Simulation summary

We ran DFT-r2SCAN on a Zn atom (bonded to 4 O; to 3 O without the defect; 2.54 Å from the defect) at interstitial H (charge -1; as a hydroxyl; nearest metals Zn at 2.5 Å, Zn at 2.5 Å, In at 2.6 Å, Ga at 2.7 Å and Ga at 2.9 Å) in low-density a-InGaZnO₄ (ρ = 5.53 g/cm³) (remark: such values missed their lab check; a learned potential made the glass; metals trap two of the electrons, and in HSE06 such forms are almost never as stable as charge +1) and found that its ⁶⁷Zn NQCC (C_Q) is -32.0 MHz and its EFG asymmetry parameter η is 0.85.